Simulation summary

When CuCo4InSe8 in F-43m (at 300 K) is calculated with DFT (r2SCAN), the cutoff frequency for 50% of the phonon heat transport in 100 nm grains is 56 cm-1 and the cutoff frequency for 90% of the phonon heat transport in 100 nm grains is 134 cm-1.
When holes in TiS3 in Cmcm is calculated with HSE06+SOC, the maximum PF/τ at 300 K is 8.4 ×10¹⁰ W/(m K² s), the maximum PF/τ at 600 K is 22 ×10¹⁰ W/(m K² s) and the maximum PF/τ at 900 K is 37 ×10¹⁰ W/(m K² s).
We ran r2SCAN+U on VYF5 in No. 15 (T/K = 300) and found that its phonon thermal conductivity along the a axis is 5.0 W/m-K, its lattice thermal conductivity along [010] is 2.7 W/m-K and its lattice thermal conductivity along [001] is 3.3 W/m-K.
When Sc2ZnGeO6 in No. 146 (T/K = 600) is calculated with DFT (r2SCAN), the phonon thermal conductivity along the a axis is 2.9 W/m-K, the lattice thermal conductivity along [010] is 2.9 W/m-K and the lattice thermal conductivity along [001] is 3.0 W/m-K.
We ran HSE06+SOC on free carriers (electrons) in Ba2GeO2S2 in No. 11 and found that its peak τ-scaled power factor σS²/τ at 300 K under the constraint abs(S) ≥ 100 μV K⁻¹ is 3.8 ×10¹⁰ W/(m K² s), its peak τ-scaled power factor σS²/τ at 600 K under the constraint abs(S) ≥ 100 μV K⁻¹ is 12 ×10¹⁰ W/(m K² s) and its peak τ-scaled power factor σS²/τ at 900 K under the constraint abs(S) ≥ 100 μV K⁻¹ is 28 ×10¹⁰ W/(m K² s).
When WMoSe4 in P-6m2 (at 600 K) is calculated with r2SCAN+rVV10, the third- to second-order force ratio F3/F2 in percent at classical thermal displacements is 18, the percentage contribution of four-phonon processes to the scattering of heat-carrying phonons is 4 and the percentage of κ_lat carried by phonon coherences is 0.00.
When AlB2-type vanadium diboride in No. 191 is calculated with DFT (r2SCAN), the ω_max is 974 cm-1, the phonon band center is 542 cm-1, the first-moment Debye temperature is 1040 K, the maximum phonon gap width Δω_max is 112 cm-1, the zero-point energy is 100.8 meV atom⁻¹ and the specific heat cv at 298 K is 0.612 J/(g K). Experiment gives it a Debye temperature of 693 K (calorimetric, low temperature, acoustic modes only convention, low-temperature heat capacity).
When CdGaPS in R3m is calculated with DFT (r2SCAN), the formation energy is -0.63 eV atom⁻¹.
We ran hybrid DFT (HSE06) on RbYSeO3Cl2 in No. 2 and found that its high-frequency dielectric constant is 2.58, its refr. index is 1.61, its Δn is 0.083, its below-bandgap Fresnel reflectance is 0.054 and its electronic polarizability αe is 16.0 Å³ per formula unit.
When yttrium oxytungstate in No. 19 is calculated with DFT (r2SCAN), the average second-order on-site IFC of Y atoms is 215 N/m, the average second-order on-site IFC of W atoms is 653 N/m and the average second-order on-site IFC of O atoms is 222 N/m.
We ran DFT (r2SCAN) on melilite-type Be2Y2GeO7 and found that its pressure coefficient dω/dp of the highest optical phonon is 8.5 cm-1/GPa, its mode Grüneisen parameter of the highest-frequency phonon is 1.44, its lowest mode Grüneisen constant from 50 cm-1 upwards is 0.61 and its B0 is 165 GPa.
When Se2F in No. 1 is calculated with r2SCAN+rVV10, the mean phonon frequency ⟨ω⟩ for Se atoms is 152 cm-1 and the mean phonon frequency ⟨ω⟩ for F atoms is 232 cm-1.
We ran r2SCAN+SOC on Sr3Ga2As4 in C2/c and found that its ratio of electrical conductivity to relaxation time along the highest-conductivity axis at 600 K without doping is 0.00019 ×10¹⁸ per Ω m s, its ratio of electrical conductivity to relaxation time along the highest-conductivity axis at 900 K without doping is 0.011 ×10¹⁸ per Ω m s, its σ2/τ (undoped, 600 K) is 0.00013 ×10¹⁸ per Ω m s, its σ2/τ (undoped, 900 K) is 0.0075 ×10¹⁸ per Ω m s, its undoped σ/τ along the least conducting axis at 600 K is 8.9e-05 ×10¹⁸ per Ω m s and its undoped σ/τ along the least conducting axis at 900 K is 0.0055 ×10¹⁸ per Ω m s.
We ran DFT (r2SCAN) on Sn2CaO5 in No. 63 (T/K = 300) and found that its cutoff frequency for 50% of the phonon heat transport in 100 nm grains is 98 cm-1 and its cutoff frequency for 90% of the phonon heat transport in 100 nm grains is 370 cm-1.
When γ-iron(III) oxyhydroxide in No. 36 is calculated with r2SCAN+U+rVV10 and HSE06 (remark: signs depend on the cell's orientation), the piezoelectric strain constant d15 is 0.5 pC/N, the piezoelectric strain constant d24 is 10.7 pC/N, the piezoelectric strain constant d31 is 0.1 pC/N, the piezoelectric strain constant d32 is 6.0 pC/N and the piezoelectric strain constant d33 is 0.4 pC/N.
When CoYSr3O6 in No. 167 is calculated with r2SCAN+U, the specific heat cv at 298 K is 0.444 J/(g K).
We ran DFT (r2SCAN) on PdNi3Si4 in No. 11 and found that its ω_max is 417 cm-1, its phonon band center is 246 cm-1, its first-moment Debye temperature is 471 K, its maximum phonon gap width Δω_max is 8 cm-1, its zero-point energy is 45.7 meV atom⁻¹ and its specific heat cv at 298 K is 0.445 J/(g K).
When Ga4SbAs3 in No. 215 is calculated with DFT (r2SCAN), the fixed-lattice el-ph contribution to dE_g/dT at 300 K is -0.22 meV/K, the electron-phonon zero-point renormalization of the band gap (fixed lattice) is -29 meV and the electron-phonon renormalization of the band gap at 300 K (fixed lattice) is -76 meV.
When wurtzite gallium(III) antimonide (T/K = 600) is calculated with r2SCAN+rVV10, the third- to second-order force ratio F3/F2 in percent at classical thermal displacements is 24, the percentage contribution of four-phonon processes to the scattering of heat-carrying phonons is 30 and the percentage of κ_lat carried by phonon coherences is 0.00.
We ran DFT (r2SCAN) on MgNaAs in No. 129 (T/K = 300) and found that its median free path ℓ of the phonons that carry heat is 7.9 nm, its median group velocity of heat-carrying phonons is 2.5 km s⁻¹ and its median τph (heat carriers) is 3.2 ps.
We ran DFT (r2SCAN) on ZnMgS2 in No. 8 (remark: signs depend on the cell's orientation) and found that its e11 is -0.15 C/m2, its e12 is 0.17 C/m2, its e13 is 0.00 C/m2, its e15 is -0.29 C/m2, its e24 is 0.09 C/m2 and its e26 is 0.14 C/m2.
We ran r2SCAN+U on CoMgCuO4 in No. 74 (T/K = 300) and found that its third- to second-order force ratio F3/F2 in percent at classical thermal displacements is 15, its percentage contribution of four-phonon processes to the scattering of heat-carrying phonons is 2 and its percentage of κ_lat carried by phonon coherences is 1.
We ran DFT (r2SCAN) on molybdic anhydride in No. 33 and found that its hole Fröhlich mass is 5.1 m0 and its electron effective mass in the Fröhlich model is 0.69 m0.
When thallium gallium ditelluride in No. 140 is calculated with r2SCAN+rVV10, the average second-order on-site IFC of Tl atoms is 22 N/m, the average second-order on-site IFC of Ga atoms is 116 N/m and the average second-order on-site IFC of Te atoms is 86 N/m.